Calculated properties

Calculations on a ZnSnP₂ (101)/MgSiAs₂ (101) stack, fit 2 with r²SCAN+rVV10 yield a work of separation of 1.86 J/m², a shortest distance across of 2.27 Å and an interface dipole of 0.45 eV.